r²SCAN with HSE06 band edges predicts that an interstitial H atom (H_i) in Ca2O10Si2TiZr (P-1, #2) (remark: further charges may be stable) has a zero-phonon line (ZPL) for hole capture at q = 0 of 3.78 eV, a Franck–Condon relaxation energy on hole trapping by the 0 charge state of 1.03 eV, a mean energy of the phonons coupled to hole capture by a centre of charge 0 of 83 meV, a lower limit on the Huang–Rhys factor for hole capture by a center of charge 0 of 12.3, a classical barrier height E_b for nonradiative h⁺ capture at q = 0 of 1.85 eV and a PL band maximum ħω_max for radiative capture of a VBM hole in charge state 0 of 2.75 eV. r²SCAN with HSE06 band edges predicts that a missing Y atom (V_Y) in alpha-O5TiY2 (4c site (0.14, 0.25, 0.56)) has a zero-phonon energy for electron capture at a centre of charge -2 of 3.21 eV, a relaxation energy for electron capture in charge state -2 of 1.17 eV, an average phonon energy for electron capture in charge state -2 of 45 meV, a lower limit of the Huang-Rhys parameter for electron capture at q = -2 of 26.0, a classical energy barrier to non-radiative electron capture by the defect in charge state -2 of 0.88 eV and an emission peak energy for radiative electron capture in charge state -2 of 2.03 eV. r²SCAN with HSE06 band edges gives a N substitutional on O (N_O) in monoclinic Ba2BiO6Sb (on the 8j site with fractional coordinates 0.03, 0.27, 0.3) a zero-phonon energy for electron capture at a centre of charge 0 of 2.12 eV. r²SCAN+rVV10 with HSE06 band edges gives Te on Ge's site in MgGeTe2 (R-3m) (remark: further charges may be stable) a zero-phonon energy for electron capture at a centre of charge +1 of 0.46 eV, a relaxation energy for electron capture in charge state +1 of 0.18 eV, an average phonon energy for electron capture in charge state +1 of 12 meV, a lower limit of the Huang-Rhys parameter for electron capture at q = +1 of 14.9, a classical energy barrier to non-radiative electron capture by the defect in charge state +1 of 0.10 eV and an emission peak energy for radiative electron capture in charge state +1 of 0.28 eV. r²SCAN with HSE06 band edges gives a missing O atom (V_O) in theta-alumina (on the 4i (0.16, 0, 0.61) site) (remark: further charges may be stable) a zero-phonon line (ZPL) for hole capture at q = 0 of 3.41 eV, a Franck–Condon relaxation energy on hole trapping by the 0 charge state of 1.64 eV, a mean energy of the phonons coupled to hole capture by a centre of charge 0 of 67 meV, a lower limit on the Huang–Rhys factor for hole capture by a center of charge 0 of 24.4, a classical barrier height E_b for nonradiative h⁺ capture at q = 0 of 0.48 eV and a PL band maximum ħω_max for radiative capture of a VBM hole in charge state 0 of 1.77 eV. r²SCAN with HSE06 band edges predicts that a missing Sr atom (V_Sr) in Ruddlesden-Popper Al2La2O7Sr has a zero-phonon energy for electron capture at a centre of charge -1 of 3.30 eV, a relaxation energy for electron capture in charge state -1 of 1.33 eV, an average phonon energy for electron capture in charge state -1 of 58 meV, a lower limit of the Huang-Rhys parameter for electron capture at q = -1 of 22.8, a classical energy barrier to non-radiative electron capture by the defect in charge state -1 of 0.73 eV and an emission peak energy for radiative electron capture in charge state -1 of 1.97 eV. r²SCAN with HSE06 band edges gives a Hf substitutional on Y (Hf_Y) in F5SrY (C2/c, #15) a zero-phonon line (ZPL) for hole capture at q = 0 of 7.83 eV, a Franck–Condon relaxation energy on hole trapping by the 0 charge state of 1.66 eV, a mean energy of the phonons coupled to hole capture by a centre of charge 0 of 50 meV, a lower limit on the Huang–Rhys factor for hole capture by a center of charge 0 of 33.2, a classical barrier height E_b for nonradiative h⁺ capture at q = 0 of 5.75 eV and a PL band maximum ħω_max for radiative capture of a VBM hole in charge state 0 of 6.17 eV. r²SCAN+rVV10 with HSE06 band edges predicts that a Nb substitutional on Sn (Nb_Sn) in 4H-tin disulfide has a zero-phonon line (ZPL) for hole capture at q = 0 of 1.22 eV, a Franck–Condon relaxation energy on hole trapping by the 0 charge state of 0.29 eV, a mean energy of the phonons coupled to hole capture by a centre of charge 0 of 25 meV, a lower limit on the Huang–Rhys factor for hole capture by a center of charge 0 of 11.8, a classical barrier height E_b for nonradiative h⁺ capture at q = 0 of 0.73 eV and a PL band maximum ħω_max for radiative capture of a VBM hole in charge state 0 of 0.92 eV. r²SCAN with HSE06 band edges gives a missing Ge atom (V_Ge) in chalcopyrite magnesium germanium arsenide (remark: further charges may be stable) a zero-phonon line (ZPL) for hole capture at q = -2 of 1.16 eV, a Franck–Condon relaxation energy on hole trapping by the -2 charge state of 0.57 eV, a mean energy of the phonons coupled to hole capture by a centre of charge -2 of 9 meV, a lower limit on the Huang–Rhys factor for hole capture by a center of charge -2 of 64.3, a classical barrier height E_b for nonradiative h⁺ capture at q = -2 of 0.15 eV and a PL band maximum ħω_max for radiative capture of a VBM hole in charge state -2 of 0.59 eV. r²SCAN+rVV10 with HSE06 band edges gives Fe on Ga's site in CuAu-I ordered InGaAs2 (P-4m2) a zero-phonon line (ZPL) for hole capture at q = -1 of 0.54 eV, a Franck–Condon relaxation energy on hole trapping by the -1 charge state of 0.06 eV, a PL band maximum ħω_max for radiative capture of a VBM hole in charge state -1 of 0.48 eV and a 300 K emission peak width (FWHM) for capture of a VBM hole by the -1 charge state of 0.13 eV. r²SCAN with HSE06 band edges predicts that a Tm substitutional on Ca (Tm_Ca) in CaO6Sc2Ti (R3, #146) (remark: further charges may be stable) has a zero-phonon line (ZPL) for hole capture at q = 0 of 4.11 eV, a Franck–Condon relaxation energy on hole trapping by the 0 charge state of 0.92 eV, a mean energy of the phonons coupled to hole capture by a centre of charge 0 of 71 meV, a lower limit on the Huang–Rhys factor for hole capture by a center of charge 0 of 13.0, a classical barrier height E_b for nonradiative h⁺ capture at q = 0 of 2.76 eV and a PL band maximum ħω_max for radiative capture of a VBM hole in charge state 0 of 3.19 eV. r²SCAN with HSE06 band edges gives Dy vacancy in Dy2OS2 (Pnma) (site 4c at 0.16 0.25 0.76) (remark: further charges may be stable) a zero-phonon line (ZPL) for hole capture at q = 0 of 1.64 eV, a Franck–Condon relaxation energy on hole trapping by the 0 charge state of 1.31 eV, a mean energy of the phonons coupled to hole capture by a centre of charge 0 of 20 meV, a lower limit on the Huang–Rhys factor for hole capture by a center of charge 0 of 65.6 and a classical barrier height E_b for nonradiative h⁺ capture at q = 0 of 0.02 eV.